First-principles data

revPBE run on α-AlF3 [No. 167] (remark: doubtful) finished: mh* (harmonic average over directions) = 3.327 m0
GW (G₀W₀@PBE) run on InGaO3 [No. 148], P = 4 GPa finished: calculated minimum vertical band gap = 3.501 eV; vs experiment: InGaO3 (β-Ga2O3 type, C2/m) at ambient pressure: band gap 3.3 eV (approximate)
PBE+D3(BJ) run on ordered In0.5Al0.5Sb [No. 115], uniaxially strained by -0.5% along [100] finished: calculated minimum vertical band gap = 0.496 eV
DFT (r2SCAN) run on ordered Ga0.75Al0.25As [No. 38], P = 8 GPa finished: calculated band gap = 1.59 eV; vs experiment: Ga0.75Al0.25As (alloy, F-43m): band gap 1.81 eV (film, 300 K, direct, reflectivity)